Formula & Symmetry & Functional & Energy of formation [eV/atom] \\
\hline
Sr3Fe3O8 (strontium iron oxide) & Cmmm, orthorhombic & r²SCAN & -2.34 \\
CsFeRuAs2 (cesium iron ruthenium arsenide) & P4/nmm, tetragonal & r²SCAN & -0.44 \\
RuVSe & F-43m & GGA-PBE & -0.11 \\
Ba3Mn4Ni2P6 (barium manganese nickel phosphide) & Fmmm, orthorhombic & r²SCAN & -0.94 \\
MnAl5(PO4)6 & F222 & r²SCAN & -2.72 \\
cesium europium chloride (CsEuCl3) & Pnma, orthorhombic & r2SCAN+rVV10 & -2.63 \\
UCo2Ge2 (uranium cobalt germanide) & I4/mmm, tetragonal & r²SCAN & -0.41 \\
U3ZrN4 & Pm-3m & r²SCAN & -1.61 \\